First-principles data

According to DFT (r2SCAN), vacancy-mediated migration of Li in orthorhombic MoN (No. 62) (on the Mo site, paired with a V_Mo, axes b < c < a) (remark: a structure wasn't relaxed in its final electronic state) has a Bader charge on Li at the saddle point of 0.87 e, a magnetic moment of Li at the transition state of 0.01 Bohr magnetons, a defect relaxation volume in the saddle-point configuration of -5.4 Å^3, a closest Li-N contact in the saddle-point configuration of 2.00 Å and a closest Li-Mo contact in the saddle-point configuration of 2.52 Å.

At the DFT (r2SCAN) level, cubic CoAl (No. 221) (under uniaxial tension along [110], all other stress components relaxed) (remark: run without spin, though a magnetic state lies lower at the highest stress; past the first instability in r2SCAN) shows a transverse strain perpendicular to the loading direction and to [001] at 12.5% tensile strain of -0.9 %, a transverse strain perpendicular to the loading direction and to [001] at 15% tensile strain of -1.1 %, a transverse strain perpendicular to the loading direction and to [001] at 17.5% tensile strain of -1.2 %, a transverse strain perpendicular to the loading direction and to [001] at 20% tensile strain of -1.4 %, a transverse strain perpendicular to the loading direction and to [001] at 22.5% tensile strain of -1.5 % and a transverse strain perpendicular to the loading direction and to [001] at 25% tensile strain of -1.7 %.